Simulation summary

We ran HSE06@PBE on GaAl<sub>2</sub>BN<sub>4</sub> (Pmm2, #25) (external pressure of 4 GPa) and found that its computed bandgap energy is 2.97 eV.